With r²SCAN, we obtain for Ga2Al3Se8 (space group C2/m) (remark: without LO-TO splitting) a top zone-centre optical mode of 331 cm-1. With LDA, we obtain for Au5 Ta1 (space group P$\bar{6}$2m) a density of states N(E) averaged over approximately E$_{F}$ ± 0.2 eV of 0.386 states/eV per atom. Calculations on Cd1 O3 Ti1 (space group R3c) (in the unit cell of MgTiO$_{3}$) with PBEsol yield an ε$_{s}$ of 43.5. In experiments on unstrained Cd1 O3 Ti1 (orthorhombic distorted perovskite, Pnma), the static permittivity is 250 (298 K). With HSE06, we obtain for Br1 Fr2 I3 Tl2 (space group Pm) a minimum distance from Tl to its nearest neighbors of 3.503 Å and a distance from thallium to the furthest atom in its first coordination sphere of 3.675 Å. Calculations on InAlSe2Te (space group Cm) (+1.6% biaxial strain in the (001) plane, other dimensions held) with HSE06+D3(BJ) (remark: doubtful: the gap is so narrow that the bands may be crossed or inverted) yield a calculated band gap of 0.09 eV. With HSE06, we obtain for H4 Rb4 S1 Se2 Te1 (space group Cm) a calculated direct band gap of 3.617 eV and a harmonic mean of the directional hole effective masses of 1.048 m_e. With r²SCAN+rVV10, we obtain for P4 S1 Se1 (space group P$\bar{1}$) an atomic volume of 23.1 A^3/atom. With PET-OMat-S (machine-learned potential), we obtain for Nb1 Rb1 Se3 (space group Cmc2$_{1}$) an atomic volume of 30.9 A^3/atom. Calculations on As1 In1 S3 Se1 (space group P1) with r²SCAN+D3(BJ) yield a calculated band gap of 1.89 eV. Calculations on As1 O5 Ta1 (space group P4/nmm) (-2.4% axial strain in the [110] direction) with HSE06 yield a calculated band gap of 5.68 eV. With PBEsol, we obtain for Ba1 O3 Sb1 (space group R$\bar{3}$) (-2.25% (11$\bar{2}$0) biaxial strain, out-of-plane dimension fixed) a wavenumber of the lowest-lying optical phonon at the Brillouin zone centre (negative if imaginary) of 49.16 cm-1. With HSE06, we obtain for Mo1 S8 Sn2 W1 (space group P3m1) a calculated direct band gap of 1.284 eV. With G0W0+BSE, we obtain for Cl2 H1 Na1 (space group Pnnm) an exciton binding energy (lowest direct state) of 1.009 eV, a lowest bright exciton energy of 7.822 eV and a refractive index at 589 nm including excitonic effects of 1.651. Calculations on Mg1 P4 (space group P2$_{1}$/c) with PBEsol yield a wavenumber of the lowest-lying optical phonon at the Brillouin zone centre (negative if imaginary) of 122.6 cm-1, an average lattice thermal conductivity at room temperature of 7.474 W/m-K and a direction-averaged lattice contribution to the thermal conductivity at room temperature with every element isotopically pure of 7.539 W/m-K. Calculations on Br2 Ga1 I1 (space group P6$_{3}$/mmc) with LDA (remark: doubtful: it relaxed to a cell whose proportions differ from the given one's by over 8%; without LO-TO splitting) yield a top zone-centre optical mode of 194 cm-1. Calculations on Cl6 Cs2 Rb1 Rh1 (space group Fm$\bar{3}$m) (shear strain of +1.5% between the [110] and [001] directions) with r²SCAN yield a mean NN distance of 2.715 Å, a minimum distance from Rb to its nearest neighbors of 3.068 Å and a distance from rubidium to the furthest atom in its first coordination sphere of 3.068 Å. With HISS, we obtain for Al5P2AsBi2 (space group I-4m2) a bulk modulus of 71 GPa. Calculations on PdPtNiSi3 (space group R3m) with PET-OMat-S (machine-learned potential) yield an E$_{form}$ of -0.40 eV atom⁻¹. With PBEsol, we obtain for S2 Se1 Te1 Zn4 (space group I$\bar{4}$2m) (remark: doubtful) an ε$_{s}$ of 10.3. Calculations on Al1 Ga1 N2 (space group P4/nmm) (at p = 5 GPa) with r²SCAN yield a volumetric change of -1.830 %. With PBEsol, we obtain for Si4 Ti2 V1 W1 (space group Pmm2) a Debye temperature derived from elastic moduli of 390.7 K. Calculations on Pt2 Ru4 Ta1 W1 (space group I4/mmm) with r²SCAN+rVV10 yield an E$_{form}$ of -0.35 eV atom⁻¹. With HSE06, we obtain for Ga4 Ge2 Se1 Te1 (space group I$\bar{4}$) a crystal density of 5.157 g cm⁻³, a mean NN distance of 2.492 Å, a lattice parameter a of 5.868 Å, a c-axis length of 11.80 Å, an avg. distance from Te to its 4 NNs of 2.718 Å and an avg. distance from Se to its 4 NNs of 2.598 Å. Calculations on GeSi2 (space group I41/amd) (+0.8% biaxial strain in the (001) plane) with PBEsol yield a strain energy per atom of 1.285 meV per atom and an average in-plane stress (tensile positive) of 1.226 GPa.